{"compound": "CuInP2S6-type monolayer of CuBiP2S6 at the transition state of uniform reversal with its dipole like the polar form's", "system": "polarization up, applied field D/ε0 normal to the layer, positive upward, frozen atoms", "method": "r²SCAN+rVV10", "remark": "not checked against measurements", "energy relative to its polar form at -2 V/nm [meV per 10-atom cell]": 179.39, "energy relative to its polar form at -1 V/nm [meV per 10-atom cell]": 182.94, "energy relative to its polar form at -0.4 V/nm [meV per 10-atom cell]": 185.15, "energy relative to its polar form at 0 V/nm [meV per 10-atom cell]": 186.65, "energy relative to its polar form at 0.4 V/nm [meV per 10-atom cell]": 188.18, "energy relative to its polar form at 1 V/nm [meV per 10-atom cell]": 190.51}